Simulation summary

tetragonal Ni<sub>3</sub>Co<sub>4</sub>Fe<sub>7</sub> in #123, uniaxial strain ε = -0.75% along [001] by GGA-PBEsol -> calculated band-gap energy 0.00 eV
orthorhombic ordered Sn<sub>0.25</sub>Ge<sub>0.75</sub>O<sub>2</sub> in #47 by HSE -> calculated band-gap energy 2.49 eV
hexagonal trisodium antimonide by PBE0 -> calculated band-gap energy 1.72 eV; vs observed: band gap = 1.1 eV (hexagonal, Na3As type, n-type)
MgTiO3 in P4mm, at 2.5 GPa by GW (G0W0 from PBE) -> calculated band-gap energy 4.42 eV; vs observed: MgTiO3 (R-3) at ambient pressure: band gap = 3.7 eV (298 K)
orthorhombic ordered W<sub>0.5</sub>Mo<sub>0.5</sub>O<sub>3</sub> in #74 by PBE+U -> calculated band-gap energy 0.40 eV
MoSSe, sheet, +2.4% biaxial strain in its plane by HSE06@PBE -> calculated band-gap energy 1.91 eV
orthorhombic ordered HfSn<sub>0.5</sub>Ge<sub>0.5</sub>O<sub>4</sub> in #71, at p = 5 GPa by HSE06@PBE -> calculated band-gap energy 3.96 eV
monoclinic ordered Hf<sub>0.375</sub>Ti<sub>0.625</sub>N in #10, (001) biaxial strain, ε = +2% by r2SCAN+rVV10 -> calculated band-gap energy 0.00 eV